r2SCAN predicts that interfacial N in the Mo(110)/Ti-TiN(111) coincidence interface (Ti-terminated TiN) (most stable site, solute coverage 1 atom per 0.98 nm², 14:13 coincidence cell, 0.8° rotation, TiN strained 0.2% and -2.7%) (remark: an idealized interface, with no sites tried inside the TiN) has a distance between the nitrogen solute and its closest molybdenum neighbor of 2.02 Å, a distance between the nitrogen solute and its closest titanium neighbor of 2.02 Å, a Bader charge of the N solute of -1.70 e and a Voronoi cell volume of the N solute of 9.1 Å³.
r2SCAN gives N at the bcc Mo Σ13 (431)[-111] symmetric tilt boundary (most energetically favourable site, 1 impurity atom per 1.01 nm²) a distance between the nitrogen solute and its closest molybdenum neighbor of 2.09 Å, a Bader charge of the N solute of -1.52 e and a Voronoi cell volume of the N solute of 10.4 Å³.